formula	case	theory	remark	result
aqueous oxidation of the Si-Si bond of SiH2(SiH3)-SiH3 (a cluster model of silicon) by H2O2 with H3O⁺	3 further explicit waters, etchant at 1 mol/L, its parts already together, one-step oxidation	r2SCAN-D4/SMD//B3LYP-D4	this method missed its lab check	free energy of activation ΔG_act (25 °C, max. rise from reactants or any prior minimum) 80.7 kJ/mol; log10 k (Eyring, per bond, k in s⁻¹, 25 °C, 1 M preassociated etchant) -1.3
HF2⁻-mediated Si–O bond scission in the SiO2 model cluster Si(OH)F2-OSiH3 in water	4 further explicit waters, etchant at 1 mol/L, associative path	r2SCAN-D4/SMD//B3LYP-D4	this method missed its lab check	ΔG‡ at 25 °C (maximum rise in G from the reactants or any prior on- or off-path minimum) 32.9 kJ/mol; log₁₀(k_TST/s⁻¹) per bond (25 °C, [etchant] = 1 M) 7.0
the aqueous oxidation of the Si-H bond of SiF3-H by peracetic acid	3 further explicit waters, etchant at 1 mol/L, multistep oxidation	ωB97M-V/C-PCM//B3LYP-D4	this method missed its lab check; B3LYP-D4 and ωB97M-V disagree, so the saddle may be misplaced; probably too high, as this functional overestimates saddles with a long O-O bond	free energy of activation ΔG_act (25 °C, max. rise from reactants or any prior minimum) 85.4 kJ/mol; log₁₀(k_TST/s⁻¹) per bond (25 °C, [etchant] = 1 M) -2.2
H2SO4-aided reaction of Si(OH)3-NHSiH3 (SiN cluster model) with liquid water to break the Si-N bond	3 further explicit waters, etchant at 1 mol/L, its parts already together, an alternative to the lowest path found, associative path	ωB97M-V/SMD//B3LYP-D4	this method missed its lab check; ωB97M-V's Si-N barriers are far below those from measured etch rates	free energy of activation ΔG_act (25 °C, max. rise from reactants or any prior minimum) 29.1 kJ/mol
the aqueous cleavage of the Ge-O bond of Ge(OH)3-OH by F⁻	3 further explicit waters, etchant at 1 mol/L, an alternative to the lowest path found, associative path	ωB97M-V/C-PCM//B3LYP-D4	this method missed its lab check	free energy of activation ΔG_act (25 °C, max. rise from reactants or any prior minimum) 55.6 kJ/mol
aqueous cleavage of the Si-N bond of Si(OPO(OH)2)(OH)2-NHSiH3 (a cluster model of nitride in phosphoric acid) by OH⁻	3 further explicit waters, etchant at 1 mol/L, associative path	ωB97M-V/C-PCM//B3LYP-D4	this method missed its lab check; ωB97M-V's Si-N barriers are far below those from measured etch rates	free energy of activation ΔG_act (25 °C, max. rise from reactants or any prior minimum) 72.9 kJ/mol; log₁₀(k_TST/s⁻¹) per bond (25 °C, [etchant] = 1 M) 0.0
Si–N bond-breaking reaction between H2PO4⁻ and a cluster mimicking silicon nitride (Si(NH2)2F-NHSiH3) under aqueous conditions	3 further explicit waters, etchant at 1 mol/L, associative path	ωB97M-V/C-PCM//B3LYP-D4	this method missed its lab check; probably overstates the barrier, as another protonated group would leave first; rough, as its top isn't a saddle; ωB97M-V's Si-N barriers are far below those from measured etch rates	free energy of activation ΔG_act (25 °C, max. rise from reactants or any prior minimum) 57.4 kJ/mol; log₁₀(k_TST/s⁻¹) per bond (25 °C, [etchant] = 1 M) 2.7
aqueous Zr-O scission with H2O2 as the etching species (no O-O cleavage, ZrF3-OZr(OH)3 cluster for ZrO2)	3 further explicit waters, etchant at 1 mol/L, a path on which the metal first binds the new group	r2SCAN-D4/SMD//B3LYP-D4	this method missed its lab check; the metal has fewer neighbors than in many solids, so may react far more easily than its film; the metal may hold too few waters; ωB97M-V's barriers on metals are below measured ones; forms with a further bridge, which can be much lower, were left out	free energy of activation ΔG_act (25 °C, max. rise from reactants or any prior minimum) 45.3 kJ/mol; log₁₀(k_TST/s⁻¹) per bond (25 °C, [etchant] = 1 M) 4.9
H2F3⁻-mediated Si–O bond scission in the SiO2 model cluster SiF3-OSiH3 in water	3 further explicit waters, etchant at 1 mol/L, associative path	ωB97M-V/SMD//B3LYP-D4	this method missed its lab check	free energy of activation ΔG_act (25 °C, max. rise from reactants or any prior minimum) 24.5 kJ/mol; log₁₀(k_TST/s⁻¹) per bond (25 °C, [etchant] = 1 M) 8.5
attack of H3PO4 in water that splits the In–N bond of [In(OH)3–NH2]⁻ (an anionic cluster modeling InN in an alkaline environment)	3 further explicit waters, etchant at 1 mol/L, a path on which the metal first binds the new group	LC-ωPBE-D3(BJ)/SMD//B3LYP-D4	this method missed its lab check; the metal has fewer neighbors than in many solids, so may react far more easily than its film; the metal may hold too few waters; ωB97M-V's barriers on metals are below measured ones	free energy of activation ΔG_act (25 °C, max. rise from reactants or any prior minimum) 50.0 kJ/mol; log₁₀(k_TST/s⁻¹) per bond (25 °C, [etchant] = 1 M) 4.0
hydrolysis of Si(OSiH3)3–OH (a cluster mimicking SiO2) at the Si–O bond promoted by H3PO4(aq)	3 further explicit waters, etchant at 1 mol/L, an alternative to the lowest path found, associative path	ωB97M-V/C-PCM//B3LYP-D4	this method missed its lab check	free energy of activation ΔG_act (25 °C, max. rise from reactants or any prior minimum) 81.4 kJ/mol
NH2O⁻-mediated Si–O bond scission in the SiO2 model cluster Si(OH)F2-OSiH3 in water	3 further explicit waters, etchant at 1 mol/L, an alternative to the lowest path found, associative path	PBE0-D3(BJ)/SMD//B3LYP-D4	this method missed its lab check	free energy of activation ΔG_act (25 °C, max. rise from reactants or any prior minimum) 84.5 kJ/mol